Computed values

## TlLa3O6 (Ia-3)
DFT-HSE06 results
calculated band gap: 2.33 eV

## CoAlO3 (Pna21)
TASK results
calculated band gap: 1.57 eV

## AgCuCdSiTe4 (I-4)
HSE06+D3 results
calculated band gap: 1.32 eV

## Sc4Hf3O12 (P1)
DFT-HSE06 results
calculated band gap: 6.01 eV